DFT results

Within r²SCAN, an ordered alloy formed by replacing 1 out of every 16 Ge atoms with Si in germanium in Fd-3m, No. 227 (cell formula Ge15Si, SG F-43m, charge 0) (remark: good to about 1 Å³) is found to have a volume change per Si atom (from the pure host) of -3.4 Å³.